Calculated properties

Crystal	Case	Functional	Remark	Result
clean (1̄11) surface of monoclinic HfO₂	ordered monolayer of the phosphonic acid C11H26NO3P (R-PO(OH)2 → RPO3H* + H*, R = 11-aminoundecyl, H* on a surface anion)	rev-vdW-DF2	this kind of calculation missed its lab check; at one density or more, a proton has passed between the heads, so the equation gives their average form; at one density or more, protons moved, so the layer isn't quite the equation's product	packing density with the lowest energy per molecule (out of 2.29 and 4.58) 2.29 molecules/nm²
clean Cu₂O(111) surface	ordered monolayer of the sulfonic acid C8H18O3S (R-SO3H → RSO3* + H*, R = octyl, H* on a surface anion)	optB88-vdW on rev-vdW-DF2 geometries	this kind of calculation missed its lab check; a non-stoichiometric surface may be more stable; at one density or more, not every molecule is bonded to the surface; at one density or more, protons moved, so the layer isn't quite the equation's product; at one density or more, includes a rearrangement of the surface	packing density with the lowest energy per molecule (out of 3.23 and 4.84) 3.23 molecules/nm²